DFT results

FeCu2Ga [No. 123]
functional: PET-OMat-S (machine-learned potential)
compression modulus: 140 GPa

Li2TaO3 [No. 15]
functional: SCAN+rVV10
remark: doubtful: it includes the strain energy of another functional's geometry
energy per atom referenced to the C2/m atomic arrangement: 37.83 meV/atom

CaYPt2Ga [Imm2]
functional: HSE06
compression modulus: 98 GPa

Ta2Mo2AgCu3 [No. 99]
functional: LDA
remark: doubtful: it includes the strain energy of another functional's geometry
ΔHf: 0.2 eV per atom

Nb5Mn [No. 123], +2% uniaxial strain along [100]
functional: r2SCAN
D(E) averaged from about 0.2 eV below to about 0.2 eV above EF: 0.938 states/eV per atom
elastic strain energy: 3.641 meV/atom
uniaxial stress σ (positive in tension): 3.539 GPa

Sc4PdPt2Ga [No. 166], +1.5% uniaxial strain along [0001]
functional: vdW-DF3-opt1
D(E) averaged from about 0.2 eV below to about 0.2 eV above EF: 0.606 states/eV per atom

CaNiN [No. 131]
functional: PBEsol+DMFT
maximum dynamically screened moment of a d shell in the paramagnetic state: 0.186 μ_B
max. instantaneous d moment: 1.030 μ_B
quasiparticle mass enhancement 1/Z: 1.542

Ba2LuBiO6 [No. 12]
functional: PBEsol+D3(BJ)
atomic volume: 15 Å3/atom